Calculated properties

With scalar-relativistic Hartree-Fock, we obtain for an isolated pair of neutral Cl and I atoms (lowest electronic state found, relative to the separate atoms) (remark: not checked against measurements) a two-body interaction energy at 0.25 Å separation of 9384.7 eV, a two-body interaction energy at 0.3 Å separation of 6252.7 eV, a two-body interaction energy at 0.35 Å separation of 4227.3 eV, a two-body interaction energy at 0.4 Å separation of 2972.3 eV, a two-body interaction energy at 0.45 Å separation of 2166.6 eV and a two-body interaction energy at 0.5 Å separation of 1630.6 eV.
With scalar-relativistic MP2, we obtain for a free pair of neutral calcium and lanthanum atoms (lowest-energy state found, with respect to the isolated atoms) (remark: not checked against measurements) a two-body interaction energy at 1.5 Å separation of 29.34 eV, a two-body interaction energy at 1.6 Å separation of 20.90 eV, a two-body interaction energy at 1.8 Å separation of 10.65 eV, a two-body interaction energy at 2 Å separation of 5.425 eV and a two-body interaction energy at 2.6 Å separation of 1.171 eV.
Calculations on a free pair of neutral rubidium and iodine atoms (lowest-energy state found, with respect to the isolated atoms) with scalar-relativistic CCSD(T) (remark: not checked against measurements) yield a two-body interaction energy at 0.9 Å separation of 386.4 eV, a two-body interaction energy at 1 Å separation of 257.3 eV, a two-body interaction energy at 1.1 Å separation of 177.3 eV, a two-body interaction energy at 1.2 Å separation of 124.5 eV, a two-body interaction energy at 1.3 Å separation of 87.94 eV and a two-body interaction energy at 1.4 Å separation of 62.04 eV.
With scalar-relativistic Hartree-Fock, we obtain for a free pair of neutral cobalt and mercury atoms (lowest-energy state found, with respect to the isolated atoms) (remark: not checked against measurements) a two-body interaction energy at 1.4 Å separation of 37.02 eV, a two-body interaction energy at 1.5 Å separation of 25.45 eV, a two-body interaction energy at 1.6 Å separation of 17.51 eV, a two-body interaction energy at 1.8 Å separation of 8.578 eV, a two-body interaction energy at 2 Å separation of 4.450 eV and a two-body interaction energy at 2.2 Å separation of 2.361 eV.